With TASK on r2SCAN geometries, we obtain for InGaZnO4 (R3m) doped with germanium to 7.7×10²⁰ atoms/cm³ (6.25% of the zinc sites) (periodically doped crystal, Ga and Zn segregated by layer, neutral dopants, cell held at the pristine r2SCAN size and shape, no spin-orbit interaction) (remark: not checked against measurements) a Fermi level above the conduction band edge (undoped host with as many electrons in jellium) of 1.341 eV.
With r²SCAN, we obtain for InGaZnO4 (R3m) doped with niobium to 7.7×10²⁰ atoms/cm³ (6.25% of the zinc sites) (periodically doped crystal, Ga and Zn segregated by layer, neutral dopants, cell held at the pristine r2SCAN size and shape, no spin-orbit interaction) (remark: not checked against measurements; dopant states pin the Fermi level, so the carrier count is an estimate) a Fermi level above the conduction band edge (undoped host with as many electrons in rigid bands) of 1.238 eV and a density of states at the Fermi level (undoped host with as many electrons in rigid bands) of 1.9e+21 per eV per cm³.
Calculations on SiGe (F-43m) with Sb replacing 3.7% of the Ge atoms (8.7×10²⁰ cm⁻³) (atomically ordered alloy, neutral dopants on a regular lattice, r2SCAN cell of the dopant-free crystal, SOC off) with TASK on r2SCAN geometries (remark: not checked against measurements) yield a Fermi level above the conduction band edge (undoped host with as many electrons in jellium) of 0.263 eV.
Calculations on β-Ga2O3 (C2/m) with H on 2.78% of the O sites (1.6×10²¹ cm⁻³) (periodic array of neutral dopants, site beside 3 Ga (1 of them tetrahedral), at the undoped r2SCAN lattice, site symmetry m, no spin-orbit coupling) with TASK on r2SCAN geometries (remark: not checked against measurements; another form is close in energy, and other methods may prefer it) yield a Fermi level above the conduction band edge (undoped host with as many electrons in rigid bands) of 1.279 eV and a density of states at the Fermi level (undoped host with as many electrons in rigid bands) of 2.4e+21 per eV per cm³.
With LAK on r2SCAN geometries, we obtain for crystalline InGaZnO4 (R3m) at a substitutional Ge doping level of 3.1×10²¹/cm³ (Zn-site fraction 25%) (periodically doped crystal, Ga and Zn segregated by layer, neutral dopants, cell held at the pristine r2SCAN size and shape, no spin-orbit interaction) (remark: not checked against measurements) a Fermi level above the conduction band edge (undoped host with as many electrons in jellium) of 2.691 eV.
Calculations on β-phase Ga2O3 (C2/m) at a doping level of 1.6×10²¹ cm⁻³ (Ti substituting for 4.17% of the Ga atoms) (neutral impurity under periodic boundary conditions, site surrounded by 6 O, site-symmetry group m (C_s), cell held at the undoped r2SCAN lattice, without spin-orbit coupling) with r²SCAN (remark: not checked against measurements; dopant states pin the Fermi level, so the carrier count is an estimate) yield a Fermi level above the conduction band edge (undoped host with as many electrons in rigid bands) of 0.275 eV and a density of states at the Fermi level (undoped host with as many electrons in rigid bands) of 5.6e+20 per eV per cm³.
Calculations on In2O3 in the Ia-3 structure with 3.12% substitution of In by Nb (9.5×10²⁰ cm⁻³) (r2SCAN cell dimensions of the dopant-free crystal, periodic neutral dopants on 6-coordinate sites with O ligands, local point group 2, spin-orbit effects excluded) with r²SCAN (remark: not checked against measurements; another form is close in energy, and other methods may prefer it) yield a Fermi level above the conduction band edge (undoped host with as many electrons in rigid bands) of 1.691 eV and a density of states at the Fermi level (undoped host with as many electrons in rigid bands) of 2.4e+21 per eV per cm³.
With TASK on r2SCAN geometries, we obtain for SnO2 (P42/mnm) with Sb on 6.25% of the Sn sites (1.7×10²¹ cm⁻³) (periodic array of neutral dopants, at the undoped r2SCAN lattice, no spin-orbit coupling) (remark: not checked against measurements) a Fermi level above the conduction band edge (undoped host with as many electrons in rigid bands) of 1.494 eV and a density of states at the Fermi level (undoped host with as many electrons in rigid bands) of 2.3e+21 per eV per cm³.
With HSE06 on r2SCAN geometries, we obtain for Si3Ge (P-4m2) with Sb on 3.12% of the Ge sites (3.8×10²⁰ cm⁻³) (ordered alloy, periodic array of neutral dopants, at the undoped r2SCAN lattice, no spin-orbit coupling) (remark: not checked against measurements; the sampled k-points may miss some valleys) a Fermi level above the conduction band edge of 0.312 eV.
Calculations on 3C-SiC (space group F-43m) with 1.56% of the Si atoms replaced by P (7.6×10²⁰ cm⁻³) (periodic charge-neutral doping, pristine r2SCAN lattice constants, SOC not included) with TASK on r2SCAN geometries (remark: not checked against measurements) yield a Fermi level above the conduction band edge (undoped host with as many electrons in jellium) of 0.451 eV.
Calculations on SiGe (F-43m) with P replacing 3.12% of the Ge atoms (7.3×10²⁰ cm⁻³) (atomically ordered alloy, neutral dopants on a regular lattice, r2SCAN cell of the dopant-free crystal, SOC off) with r²SCAN (remark: not checked against measurements) yield a Fermi level above the conduction band edge (undoped host with as many electrons in jellium) of 0.234 eV.
With r²SCAN, we obtain for InGaZnO4 (R3m) doped with tin to 7.7×10²⁰ atoms/cm³ (6.25% of the gallium sites) (periodically doped crystal, Ga and Zn segregated by layer, neutral dopants, cell held at the pristine r2SCAN size and shape, no spin-orbit interaction) (remark: not checked against measurements) a Fermi level above the conduction band edge of 0.980 eV.
With TASK on r2SCAN geometries, we obtain for InGaZnO4 (R3m) doped with tin to 7.7×10²⁰ atoms/cm³ (6.25% of the indium sites) (periodically doped crystal, Ga and Zn segregated by layer, neutral dopants, cell held at the pristine r2SCAN size and shape, no spin-orbit interaction) (remark: not checked against measurements) a Fermi level above the conduction band edge (undoped host with as many electrons in jellium) of 0.925 eV.
With TASK on r2SCAN geometries, we obtain for In2O3 (Ia-3) with Cl on 2.08% of the O sites (9.5×10²⁰ cm⁻³) (periodic array of neutral dopants, at the undoped r2SCAN lattice, no spin-orbit coupling) (remark: not checked against measurements) a Fermi level above the conduction band edge of 1.106 eV.
With TASK on r2SCAN geometries, we obtain for crystalline InGaZnO4 (R3m) at a substitutional Al doping level of 3.1×10²¹/cm³ (Zn-site fraction 25%) (periodically doped crystal, Ga and Zn segregated by layer, neutral dopants, cell held at the pristine r2SCAN size and shape, no spin-orbit interaction) (remark: not checked against measurements) a Fermi level above the conduction band edge (undoped host with as many electrons in jellium) of 1.933 eV.
Calculations on β-phase Ga2O3 (C2/m) at a doping level of 3.2×10²¹ cm⁻³ (Ce substituting for 8.33% of the Ga atoms) (neutral dopant in a periodic supercell, site coordinated by 6 O, undoped r2SCAN lattice parameters, without SOC) with TASK on r2SCAN geometries (remark: not checked against measurements; the band is ill-defined, so it's taken as rigid; dopant states pin the Fermi level, so the carrier count is an estimate) yield a Fermi level above the conduction band edge of 0.450 eV.
With TASK on r2SCAN geometries, we obtain for Zn-site-doped ZnO (P63mc, [Mo]/([Mo]+[Zn]) = 6.25%, N_Mo = 2.6×10²¹ cm⁻³) (periodic charge-neutral doping, pristine r2SCAN lattice constants, SOC not included) (remark: not checked against measurements; dopant states pin the Fermi level, so the carrier count is an estimate) a Fermi level above the conduction band edge (undoped host with as many electrons in rigid bands) of 1.445 eV and a density of states at the Fermi level (undoped host with as many electrons in rigid bands) of 2.6e+21 per eV per cm³.
Calculations on ZnO (P63mc) with Ti on 2.08% of the Zn sites (8.8×10²⁰ cm⁻³) (periodic array of neutral dopants, at the undoped r2SCAN lattice, no spin-orbit coupling) with r²SCAN (remark: not checked against measurements) yield a Fermi level above the conduction band edge (undoped host with as many electrons in rigid bands) of 1.471 eV and a density of states at the Fermi level (undoped host with as many electrons in rigid bands) of 2.6e+21 per eV per cm³.
With LAK on r2SCAN geometries, we obtain for SiGe (F-43m) with Sb replacing 3.12% of the Si atoms (7.3×10²⁰ cm⁻³) (atomically ordered alloy, neutral dopants on a regular lattice, r2SCAN cell of the dopant-free crystal, SOC off) (remark: not checked against measurements) a Fermi level above the conduction band edge (undoped host with as many electrons in jellium) of 0.226 eV.
Calculations on ZnO (space group P6_3mc) doped with 8.8×10²⁰ cm⁻³ of Ga replacing 2.08% of the Zn atoms (periodic charge-neutral doping, pristine r2SCAN lattice constants, SOC not included) with HSE06 on r2SCAN geometries (remark: not checked against measurements) yield a Fermi level above the conduction band edge (undoped host with as many electrons in rigid bands) of 1.011 eV and a density of states at the Fermi level (undoped host with as many electrons in rigid bands) of 1.7e+21 per eV per cm³.
Calculations on the 4H polytype of SiC (P6₃mc) in which antimony occupies 1.56% of the silicon sites (7.6×10²⁰ dopants per cm³) (neutral dopant in a periodic supercell, hexagonal site with 4 C neighbors, undoped r2SCAN lattice parameters, 3m site symmetry, without SOC) with HSE06 on r2SCAN geometries (remark: not checked against measurements; another form is close in energy, and other methods may prefer it) yield a Fermi level above the conduction band edge (undoped host with as many electrons in rigid bands) of 0.288 eV and a density of states at the Fermi level (undoped host with as many electrons in rigid bands) of 5.6e+21 per eV per cm³.
With LAK on r2SCAN geometries, we obtain for crystalline InGaZnO4 (R3m) at a substitutional Zr doping level of 1.4×10²¹/cm³ (Ga-site fraction 11.1%) (periodically doped crystal, Ga and Zn segregated by layer, neutral dopants, cell held at the pristine r2SCAN size and shape, no spin-orbit interaction) (remark: not checked against measurements) a Fermi level above the conduction band edge of 1.257 eV.
With LAK on r2SCAN geometries, we obtain for In2O3 in the Ia-3 structure with 3.12% substitution of In by Sn (9.5×10²⁰ cm⁻³) (r2SCAN cell dimensions of the dopant-free crystal, periodic neutral dopants on 6-coordinate sites with O ligands, local point group -3, spin-orbit effects excluded) (remark: not checked against measurements; another form is close in energy, and other methods may prefer it) a Fermi level above the conduction band edge (undoped host with as many electrons in rigid bands) of 1.172 eV and a density of states at the Fermi level (undoped host with as many electrons in rigid bands) of 1.6e+21 per eV per cm³.
With TASK on r2SCAN geometries, we obtain for InP (F-43m) with S replacing 3.12% of the P atoms (6.1×10²⁰ cm⁻³) (non-SOC calculation, ordered array of charge-neutral dopants, undoped r2SCAN+rVV10 cell parameters) (remark: not checked against measurements; the Fermi level is uncertain; the sampled k-points may miss some valleys) a Fermi level above the conduction band edge of 0.790 eV.